Simulation summary

r2SCAN-D4//ωB97X-D3(BJ) gives the O-atom transfer Ru(CH2CHCHCH2)(CO)2(g) + N2O(g) → RuO(CH2CHCHCH2)(CO)2(g) + N2(g) (remark: the same calculation in ωB97M-V missed its lab check on transition metals' reaction enthalpies) a reaction enthalpy at 298 K of -101.5 kJ/mol.

optB88-vdW//rev-vdW-DF2 predicts that SiHCl3 adsorbed on the N(CH3)2-precovered Si-terminated Mo3Si(110) surface (3.7 N(CH3)2/nm²) (periodic surface cell of 1.35 square nanometres) (remark: the same calculation in rev-vdW-DF2 missed its lab check on clean surfaces; the search may have missed a lower arrangement of the layer; it binds differently on the clean surface) has a change in adsorption energy from the clean surface (positive if weaker) of 0.08 eV.

PBEsol on HSE06 geometries predicts that Be at the Si position (BeSi) in 4H-silicon carbide in P6_3mc (4H polytype, charge 0, spin 1, on the hexagonal site of Si, about Cs symmetry, nucleus: Si with 4 C at 1.87 to 1.89 Å, 1.87 Å from the atom with the most spin, mean of 2 alike) (remark: the isotropic part lacks core polarization) has an isotropic ²⁹Si hyperfine coupling a of 6.92 MHz and an axial ²⁹Si hyperfine coupling b (A∥ = a + 2b) of 0.12 MHz.

harmonic transition-state theory on rev-vdW-DF2 gives *HCO → *CO + *H on the Hf/N-terminated HfN(100) facet (remark: this method missed its lab check on barriers; no saddle was found on the path) a log10 of the forward rate constant in s⁻¹ (200 °C) of 6.6, a log10 of the forward rate constant in s⁻¹ (300 °C) of 8.0, a log10 of the forward rate constant in s⁻¹ (400 °C) of 9.0 and a log10 of the backward rate constant in s⁻¹ (300 °C, per site at unit coverages) of 8.4.

r2SCAN gives a substrate-free layer, 1.7 nm thick, parallel to the (110) plane of AuAl2 (purple plague) in Fm-3m (8-layer slab) (remark: this method missed its lab check on elements' work functions) a work function of 4.62 eV.

LAK on r2SCAN geometries gives a Ga atom (bonded to 4 O; 3.32 Å from the defect) at an O vacancy holding two H (charge 0; as two H on metals; the missing O was bonded to 3 In and 1 Ga; nearest metals In at 1.9 Å, In at 2.1 Å, Ga at 2.4 Å, In at 2.5 Å and In at 3.9 Å) in amorphous In-Ga oxide (In:Ga = 1:1) (remark: such values missed their lab check; a learned potential made the glass) a quadrupole coupling C_Q of ⁷¹Ga of -26.3 MHz.

r2SCAN + harmonic transition-state theory predicts that a Si dangling bond backed by two C and one N near the nitrided SiO2/4H-SiC(11-20) interface (0.6 Å into the 4H-SiC from interface 1, total charge 0, reaction: Si• + H2O → Si-OH + H) (remark: one path at one site in one model; the bonds that change differ from those named; only H's modes are counted; no tunnelling; not checked against measurements) has a kinetic isotope effect on the reverse rate, hydrogen over deuterium (at 125 °C) of 1.3.

r2SCAN+rVV10 gives the reaction O-Si(NCO)3* + H2O → O-Si(NCO)2(OH)* + HNCO (co-reactant's ligand exchange; following O-H* + Si(NCO)4 → O-Si(NCO)3* + HNCO; the grafted Si is bonded to one O of the surface) on OH-terminated α-cristobalite SiO2(101) with 4.9 OH nm⁻² as single silanols (computational cell spanning 1.63 nm^2) a highest occupied level of the slab (before the step, relative to vacuum) of -7.89 eV, a lowest unoccupied level of the slab (before the step, relative to vacuum) of -1.54 eV and a change in the cell's outward dipole (at the transition state, from the surface before the step) of -0.44 e Å.

rev-vdW-DF2 predicts that Si2H6* dissociation to SiH3SiH2* + H* on F/Rh(111) with 11.9 F atoms/nm² (periodic surface cell of 1.01 square nanometres) (remark: this method missed its lab check on clean surfaces' barriers; the saddle has no imaginary mode on a rigid slab; a reactant or product has no intact minimum) has an energy of the transition state relative to the gas-phase reactant of -0.88 eV.

DD-r2SCAN gives Cu at the Al position (CuAl) in alpha-alumina (overall spin moment 1 μB when the defect charge is +1, 2 μB when it is 0) (remark: such barriers missed their lab check, and real ones can be far lower) a classical capture barrier from the configuration-coordinate curves (hole capture at charge 0) of 0.00 eV and a Marcus capture barrier (hole capture at charge 0) of 0.02 eV.

HISS predicts that a regular Si atom (as a self-trapping site) near the interface of SiO2 on Si(001) (model 4) (2.9 Å deep in the a-SiO2 layer measured from interface 1, bonded to 4 O) (remark: one site in one model; shallow levels aren't counted) has a stable charge across the gap of Si of 0.00 e.

DD-RSH-CAM gives Gd at the Ga position (GdGa) in ordered Ga0.25Al0.75P in P-43m (ordered alloy) an only stable charge of 0.00 e.

r2SCAN on PBEsol geometries gives random substitution of ruthenium by indium in Ru (ruthenium) in P6_3/mmc (12.0 for every 100 atomic sites of the perfect crystal) a rough share of the projected density of states at the Fermi level (on Ru) of 97 % and a rough share of the projected density of states at the Fermi level (on In) of 3 %.

HSE06 gives the tetragonal polymorph of ZrO2 (P42/nmc) with 6.25% of its cation sites taken by Mg and 12.5% by Ta (σ = 0, single SQS configuration, Zr26Ta4Mg2O64) (remark: not checked against measurements; the tetragonal cell is distorted, and is tetragonal only on average) a calculated band gap (counting any defect levels) of 5.26 eV.

HSE06-D3//r2SCAN+rVV10 gives HNMe2 adsorbed on fluorinated monoclinic ZrO2(001), with 7.5 bridging F per nm² (coverage 0.93 × 10¹⁴ cm⁻², molecular state) (remark: not checked against measurements) an adsorption energy (negative if bound) of -1.66 eV.

HSE06 ΔSCF on r2SCAN geometries gives an O atom (neighbours Ga at 1.84 Å (which has 4 O), Zn at 1.99 Å (5 O), Zn at 2.05 Å (4 O), Zn at 2.11 Å (4 O)) in amorphous Ga-Zn oxide (Ga:Zn = 1:1) (defect-free, quenched sample 7) (remark: not checked against measurements; a learned potential made the glass) a core-level O 1s binding-energy shift (relative to its element's mean in the defect-free film) of -0.17 eV.

r2SCAN gives a Li–N defect pair (LiGa–NO) in beta-gallium oxide in C2/m (charge +2, at a 3-fold site of O and a 4-fold site of Ga, C1 symmetry, local vibrational mode: the 3rd highest of 3) (remark: its lab check passed, but had no case like this; may lie within the host's longitudinal optical band) an isotope shift of the harmonic wavenumber (⁶Li in place of ⁷Li at the defect's Li) of 11.4 cm-1.

HSE06 gives a Sn–Y defect pair (SnHf–YHf) in monoclinic hafnium oxide in P2_1/c (charge +1, spin 1, about C1 symmetry, nucleus: O with 3 Hf at 2.15 to 2.20 Å and 1 O at 2.25 Å, 4.55 Å from the atom with the most spin) an isotropic ¹⁷O hyperfine coupling a of -28.0 MHz, an axial ¹⁷O hyperfine coupling b (A∥ = a + 2b) of -48.4 MHz, a quadrupole coupling eQVzz/h of ¹⁷O of -9.99 MHz, a field-gradient asymmetry η of 0.10, a net spin on the atom (in its Voronoi cell) of 0.606 electrons and a net s spin on the atom (in its PAW sphere) of 0.011 electrons.

PBEsol ΔSCF on r2SCAN geometries gives Nb on Si's site in zinc-blende SiGe in F-43m (an ordered alloy, charge +1, atom: Si with 4 Ge at 2.41 to 2.49 Å and 1 Nb at 3.17 Å, 3.2 Å from the defect) (remark: such values missed their lab check; one k-point can split like atoms by about 0.3 eV; the frozen core may make Si's shifts 10 to 20% too large) a core-level Si 2p binding-energy shift (relative to the perfect crystal) of 0.31 eV.

RPBE//r2SCAN+rVV10 predicts that the reaction Al* + DME(g) → Al(DME)* (DME = 1,2-dimethoxyethane) at a top Al atom (originally bonded to 6 F) on α-AlF3(01-12) at the hexacoordinated surface site (in-plane supercell area: 1.92 nm2) (remark: not checked against measurements) has a reaction energy of the ligand's uptake of -0.51 eV.

one-shot HSE06 on r2SCAN+rVV10 orbitals and geometries predicts that a freestanding (111)-oriented cubic fluorite CeO2 (Fm-3m) film 6 cation layers thick (unpassivated slab, 1×2 in-plane supercell, 2 La in place of Ce and 1 missing O per 102 Å², dopants in the second cation plane) (remark: not checked against measurements; one-shot gaps come out too wide in this compound; the k-mesh can miss a band edge) has an electron affinity (face near the dopants) of 2.45 eV, an electron affinity (far face) of 2.89 eV and a calculated band gap (counting any surface states) of 4.29 eV.

r2SCAN gives a Ga atom (bonded to 6 O; to 5 O without the defect; 3.96 Å from the defect) at interstitial H (charge -1; as H on metal; nearest metals Ga at 1.6 Å, Ga at 2.3 Å, Ga at 2.6 Å, Ga at 3.0 Å and Ga at 3.2 Å) in gallium zinc oxide (amorphous, 5 Ga per 1 Zn) (remark: such values missed their lab check; a learned potential made the glass; usually not the lowest form at this charge) a quadrupole coupling C_Q of ⁷¹Ga of -18.2 MHz and a field-gradient asymmetry η of 0.42.

ωB97M-V/SMD//B3LYP-D4 gives the second activated complex formed as water breaks the Si–Ge bond of SiH(GeH3)(OH)-GeH3 (a cluster mimicking SiGe) with the help of H3PO4 in an aqueous medium (3 further explicit waters, etchant at 1 mol/L, direct path with no adduct; at this point: 2 H transfers) an intrinsic atomic orbital charge on the central Si of 1.23 e and an intrinsic atomic orbital charge on the leaving Ge of -0.12 e.

r2SCAN gives an interstitial N atom (N_i) in Os (osmium) in P6_3/mmc (most stable position, N coordination: 4 Os) (remark: rough, from a coarse k-mesh) a relaxation volume of 10.6 Å³.